DFT results

DFT-HSE06 predicts that the aluminum-beryllium pair (Al_C–Be_C) in carbon (space group Fd3̄m, cubic) (charge +1, spin 1, about C3v symmetry, nucleus: C with 3 C at 1.51 to 1.58 Å, 1 Be at 1.66 Å and 1 Al at 2.14 Å, 3.02 Å from the atom with the most spin, mean of 3 alike) has a principal ¹³C hyperfine value (smallest in size) of 1.66 MHz, a principal ¹³C hyperfine value (middle in size) of 1.80 MHz, a principal ¹³C hyperfine value (largest in size) of 8.68 MHz and a core-polarization part of the isotropic ¹³C hyperfine coupling of -2.72 MHz.
DFT-HSE06 gives Mg on Si's site next to P on Si's site in 4H-SiC (space group P63mc) (4H polytype, charge 0, spin 1/2, on the quasi-cubic site of Si and the quasi-cubic site of Si, about C1 symmetry, nucleus: C with 4 Si at 1.88 to 1.90 Å, 2.87 Å from the atom with the most spin) a principal ¹³C hyperfine value (smallest in size) of 9.50 MHz, a principal ¹³C hyperfine value (middle in size) of 9.63 MHz, a principal ¹³C hyperfine value (largest in size) of 28.6 MHz and a core-polarization part of the isotropic ¹³C hyperfine coupling of -6.74 MHz.